Calculated properties

Compound, System, Functional, Remark, Result
gaseous Mg(vinyl)2, name: divinylmagnesium, binary-encounter-Bethe (BEB) theory on Hartree-Fock orbitals with an ωB97M-V threshold, not checked against measurements, electron collisional ionisation rate coefficient in a Maxwellian plasma with kT_e = 2 eV 6.6e-16 m³/s
gaseous Ta(NEt)Br3, name: tribromo(ethylimido)tantalum, binary-encounter-Bethe (BEB) theory on G0W0 levels//ωB97X-D3(BJ), not checked against measurements, electron collisional ionisation rate coefficient in a Maxwellian plasma with kT_e = 2 eV 7.1e-16 m³/s; electron collisional ionisation rate coefficient in a Maxwellian plasma with kT_e = 3 eV 6e-15 m³/s; electron collisional ionisation rate coefficient in a Maxwellian plasma with kT_e = 5 eV 3.9e-14 m³/s; electron collisional ionisation rate coefficient in a Maxwellian plasma with kT_e = 10 eV 1.9e-13 m³/s
gaseous Si(OH)4, name: tetrahydroxysilane, binary-encounter-Bethe (BEB) theory on G0W0 levels//ωB97X-D3(BJ), not checked against measurements, electron collisional ionisation rate coefficient in a Maxwellian plasma with kT_e = 2 eV 8.3e-17 m³/s; electron collisional ionisation rate coefficient in a Maxwellian plasma with kT_e = 3 eV 1e-15 m³/s; electron collisional ionisation rate coefficient in a Maxwellian plasma with kT_e = 5 eV 8.7e-15 m³/s; electron collisional ionisation rate coefficient in a Maxwellian plasma with kT_e = 10 eV 5.6e-14 m³/s
gaseous Me2CO, name: acetone, binary-encounter-Bethe (BEB) theory on G0W0 levels//ωB97X-D3(BJ), not checked against measurements, electron collisional ionisation rate coefficient in a Maxwellian plasma with kT_e = 2 eV 1.2e-16 m³/s; electron collisional ionisation rate coefficient in a Maxwellian plasma with kT_e = 3 eV 1.2e-15 m³/s; electron collisional ionisation rate coefficient in a Maxwellian plasma with kT_e = 5 eV 9.2e-15 m³/s; electron collisional ionisation rate coefficient in a Maxwellian plasma with kT_e = 10 eV 5.6e-14 m³/s
gaseous SiPhCl3, name: trichloro(phenyl)silane, binary-encounter-Bethe (BEB) theory on G0W0 levels//ωB97X-D3(BJ), not checked against measurements, electron collisional ionisation rate coefficient in a Maxwellian plasma with kT_e = 2 eV 5.8e-16 m³/s; electron collisional ionisation rate coefficient in a Maxwellian plasma with kT_e = 3 eV 5.1e-15 m³/s; electron collisional ionisation rate coefficient in a Maxwellian plasma with kT_e = 5 eV 3.5e-14 m³/s; electron collisional ionisation rate coefficient in a Maxwellian plasma with kT_e = 10 eV 1.8e-13 m³/s
gaseous SbO2, name: antimony dioxide, binary-encounter-Bethe (BEB) theory on Hartree-Fock orbitals with an ωB97M-V threshold, not checked against measurements, electron collisional ionisation rate coefficient in a Maxwellian plasma with kT_e = 2 eV 2e-16 m³/s; electron collisional ionisation rate coefficient in a Maxwellian plasma with kT_e = 3 eV 1.6e-15 m³/s; electron collisional ionisation rate coefficient in a Maxwellian plasma with kT_e = 5 eV 1e-14 m³/s; electron collisional ionisation rate coefficient in a Maxwellian plasma with kT_e = 10 eV 5.1e-14 m³/s
gaseous ZnH(NiPr2), name: (diisopropylamido)hydridozinc, binary-encounter-Bethe (BEB) theory on G0W0 levels//ωB97X-D3(BJ), not checked against measurements, electron collisional ionisation rate coefficient in a Maxwellian plasma with kT_e = 2 eV 7.1e-16 m³/s; electron collisional ionisation rate coefficient in a Maxwellian plasma with kT_e = 3 eV 5e-15 m³/s; electron collisional ionisation rate coefficient in a Maxwellian plasma with kT_e = 5 eV 3.1e-14 m³/s; electron collisional ionisation rate coefficient in a Maxwellian plasma with kT_e = 10 eV 1.6e-13 m³/s
gaseous CCl3Br, name: bromotrichloromethane, binary-encounter-Bethe (BEB) theory on G0W0 levels//ωB97X-D3(BJ), not checked against measurements, electron collisional ionisation rate coefficient in a Maxwellian plasma with kT_e = 2 eV 3.1e-16 m³/s; electron collisional ionisation rate coefficient in a Maxwellian plasma with kT_e = 3 eV 3e-15 m³/s; electron collisional ionisation rate coefficient in a Maxwellian plasma with kT_e = 5 eV 2.1e-14 m³/s; electron collisional ionisation rate coefficient in a Maxwellian plasma with kT_e = 10 eV 1.1e-13 m³/s
gaseous SeH(OEt), name: ethoxohydridoselenium, binary-encounter-Bethe (BEB) theory on G0W0 levels//ωB97X-D3(BJ), not checked against measurements, electron collisional ionisation rate coefficient in a Maxwellian plasma with kT_e = 2 eV 3.7e-16 m³/s; electron collisional ionisation rate coefficient in a Maxwellian plasma with kT_e = 3 eV 2.8e-15 m³/s; electron collisional ionisation rate coefficient in a Maxwellian plasma with kT_e = 5 eV 1.7e-14 m³/s; electron collisional ionisation rate coefficient in a Maxwellian plasma with kT_e = 10 eV 8.7e-14 m³/s
gaseous HfCp(NMe2)2, name: (cyclopentadienyl)bis(dimethylamido)hafnium, binary-encounter-Bethe (BEB) theory on G0W0 levels//ωB97X-D3(BJ), not checked against measurements, electron collisional ionisation rate coefficient in a Maxwellian plasma with kT_e = 2 eV 3.2e-15 m³/s; electron collisional ionisation rate coefficient in a Maxwellian plasma with kT_e = 3 eV 1.5e-14 m³/s; electron collisional ionisation rate coefficient in a Maxwellian plasma with kT_e = 5 eV 6.8e-14 m³/s; electron collisional ionisation rate coefficient in a Maxwellian plasma with kT_e = 10 eV 2.9e-13 m³/s
gaseous TaI5, name: tantalum pentaiodide, binary-encounter-Bethe (BEB) theory on G0W0 levels//ωB97X-D3(BJ), not checked against measurements, electron collisional ionisation rate coefficient in a Maxwellian plasma with kT_e = 2 eV 2.2e-15 m³/s; electron collisional ionisation rate coefficient in a Maxwellian plasma with kT_e = 3 eV 1.5e-14 m³/s; electron collisional ionisation rate coefficient in a Maxwellian plasma with kT_e = 5 eV 7.7e-14 m³/s; electron collisional ionisation rate coefficient in a Maxwellian plasma with kT_e = 10 eV 3.2e-13 m³/s
gaseous In(PH3), name: (phosphine)indium, binary-encounter-Bethe (BEB) theory on G0W0 levels//ωB97X-D3(BJ), not checked against measurements, electron collisional ionisation rate coefficient in a Maxwellian plasma with kT_e = 2 eV 3.5e-15 m³/s; electron collisional ionisation rate coefficient in a Maxwellian plasma with kT_e = 3 eV 1.2e-14 m³/s; electron collisional ionisation rate coefficient in a Maxwellian plasma with kT_e = 5 eV 3.9e-14 m³/s; electron collisional ionisation rate coefficient in a Maxwellian plasma with kT_e = 10 eV 1.2e-13 m³/s
gaseous SnCl(OH)3, name: chlorotrihydroxotin, binary-encounter-Bethe (BEB) theory on Hartree-Fock orbitals with an ωB97M-V threshold, not checked against measurements, electron collisional ionisation rate coefficient in a Maxwellian plasma with kT_e = 2 eV 8.8e-17 m³/s; electron collisional ionisation rate coefficient in a Maxwellian plasma with kT_e = 3 eV 1.1e-15 m³/s
gaseous Si(NH2)(OMe), name: amido(methoxo)silicon, binary-encounter-Bethe (BEB) theory on G0W0 levels//ωB97X-D3(BJ), not checked against measurements, electron collisional ionisation rate coefficient in a Maxwellian plasma with kT_e = 2 eV 3.9e-16 m³/s; electron collisional ionisation rate coefficient in a Maxwellian plasma with kT_e = 3 eV 2.8e-15 m³/s; electron collisional ionisation rate coefficient in a Maxwellian plasma with kT_e = 5 eV 1.6e-14 m³/s; electron collisional ionisation rate coefficient in a Maxwellian plasma with kT_e = 10 eV 7.9e-14 m³/s
gaseous PtF(acac), name: (acetylacetonato)fluoroplatinum, binary-encounter-Bethe (BEB) theory on G0W0 levels//ωB97X-D3(BJ), not checked against measurements, electron collisional ionisation rate coefficient in a Maxwellian plasma with kT_e = 2 eV 6.7e-16 m³/s; electron collisional ionisation rate coefficient in a Maxwellian plasma with kT_e = 3 eV 5e-15 m³/s; electron collisional ionisation rate coefficient in a Maxwellian plasma with kT_e = 5 eV 3.1e-14 m³/s; electron collisional ionisation rate coefficient in a Maxwellian plasma with kT_e = 10 eV 1.6e-13 m³/s
gaseous AlMePh, name: methyl(phenyl)aluminium, binary-encounter-Bethe (BEB) theory on G0W0 levels//ωB97X-D3(BJ), not checked against measurements, electron collisional ionisation rate coefficient in a Maxwellian plasma with kT_e = 2 eV 1.2e-15 m³/s; electron collisional ionisation rate coefficient in a Maxwellian plasma with kT_e = 3 eV 7.2e-15 m³/s; electron collisional ionisation rate coefficient in a Maxwellian plasma with kT_e = 5 eV 3.8e-14 m³/s; electron collisional ionisation rate coefficient in a Maxwellian plasma with kT_e = 10 eV 1.7e-13 m³/s
gaseous BMe2(CH2tBu), name: dimethyl(neopentyl)borane, binary-encounter-Bethe (BEB) theory on G0W0 levels//ωB97X-D3(BJ), not checked against measurements, electron collisional ionisation rate coefficient in a Maxwellian plasma with kT_e = 2 eV 3.7e-16 m³/s; electron collisional ionisation rate coefficient in a Maxwellian plasma with kT_e = 3 eV 3.7e-15 m³/s; electron collisional ionisation rate coefficient in a Maxwellian plasma with kT_e = 5 eV 2.8e-14 m³/s; electron collisional ionisation rate coefficient in a Maxwellian plasma with kT_e = 10 eV 1.6e-13 m³/s
gaseous MoO(Me-amd)2, "name: bis(N,N'-dimethylacetamidinato)oxomolybdenum", binary-encounter-Bethe (BEB) theory on G0W0 levels//ωB97X-D3(BJ), not checked against measurements, electron collisional ionisation rate coefficient in a Maxwellian plasma with kT_e = 2 eV 2.7e-15 m³/s; electron collisional ionisation rate coefficient in a Maxwellian plasma with kT_e = 3 eV 1.4e-14 m³/s; electron collisional ionisation rate coefficient in a Maxwellian plasma with kT_e = 5 eV 6.7e-14 m³/s; electron collisional ionisation rate coefficient in a Maxwellian plasma with kT_e = 10 eV 3e-13 m³/s
gaseous Sc(SiH3)3, name: tris(silyl)scandium, binary-encounter-Bethe (BEB) theory on G0W0 levels//ωB97X-D3(BJ), not checked against measurements, electron collisional ionisation rate coefficient in a Maxwellian plasma with kT_e = 2 eV 9.7e-16 m³/s; electron collisional ionisation rate coefficient in a Maxwellian plasma with kT_e = 3 eV 6.8e-15 m³/s; electron collisional ionisation rate coefficient in a Maxwellian plasma with kT_e = 5 eV 3.8e-14 m³/s; electron collisional ionisation rate coefficient in a Maxwellian plasma with kT_e = 10 eV 1.7e-13 m³/s
gaseous HfCpBr, name: bromo(cyclopentadienyl)hafnium, binary-encounter-Bethe (BEB) theory on G0W0 levels//ωB97X-D3(BJ), not checked against measurements; a ground state's spin is unsure; spin-contaminated, electron collisional ionisation rate coefficient in a Maxwellian plasma with kT_e = 2 eV 2.2e-15 m³/s; electron collisional ionisation rate coefficient in a Maxwellian plasma with kT_e = 3 eV 1.1e-14 m³/s; electron collisional ionisation rate coefficient in a Maxwellian plasma with kT_e = 5 eV 4.9e-14 m³/s; electron collisional ionisation rate coefficient in a Maxwellian plasma with kT_e = 10 eV 1.9e-13 m³/s
gaseous SiF2(NH3), name: amminedifluorosilicon, binary-encounter-Bethe (BEB) theory on G0W0 levels//ωB97X-D3(BJ), not checked against measurements, electron collisional ionisation rate coefficient in a Maxwellian plasma with kT_e = 2 eV 2.9e-16 m³/s; electron collisional ionisation rate coefficient in a Maxwellian plasma with kT_e = 3 eV 1.9e-15 m³/s; electron collisional ionisation rate coefficient in a Maxwellian plasma with kT_e = 5 eV 1.1e-14 m³/s; electron collisional ionisation rate coefficient in a Maxwellian plasma with kT_e = 10 eV 5.4e-14 m³/s
gaseous AcOEt, name: ethyl acetate, binary-encounter-Bethe (BEB) theory on G0W0 levels//ωB97X-D3(BJ), not checked against measurements, electron collisional ionisation rate coefficient in a Maxwellian plasma with kT_e = 2 eV 1.5e-16 m³/s; electron collisional ionisation rate coefficient in a Maxwellian plasma with kT_e = 3 eV 1.6e-15 m³/s; electron collisional ionisation rate coefficient in a Maxwellian plasma with kT_e = 5 eV 1.3e-14 m³/s; electron collisional ionisation rate coefficient in a Maxwellian plasma with kT_e = 10 eV 7.9e-14 m³/s
gaseous SiMe3(O2CH), name: (formato)trimethylsilane, binary-encounter-Bethe (BEB) theory on G0W0 levels//ωB97X-D3(BJ), not checked against measurements, electron collisional ionisation rate coefficient in a Maxwellian plasma with kT_e = 2 eV 2.3e-16 m³/s; electron collisional ionisation rate coefficient in a Maxwellian plasma with kT_e = 3 eV 2.4e-15 m³/s; electron collisional ionisation rate coefficient in a Maxwellian plasma with kT_e = 5 eV 1.9e-14 m³/s; electron collisional ionisation rate coefficient in a Maxwellian plasma with kT_e = 10 eV 1.1e-13 m³/s
gaseous HCOOMe, name: methyl formate, binary-encounter-Bethe (BEB) theory on G0W0 levels//ωB97X-D3(BJ), not checked against measurements, electron collisional ionisation rate coefficient in a Maxwellian plasma with kT_e = 2 eV 7.6e-17 m³/s; electron collisional ionisation rate coefficient in a Maxwellian plasma with kT_e = 3 eV 8.3e-16 m³/s; electron collisional ionisation rate coefficient in a Maxwellian plasma with kT_e = 5 eV 6.9e-15 m³/s; electron collisional ionisation rate coefficient in a Maxwellian plasma with kT_e = 10 eV 4.4e-14 m³/s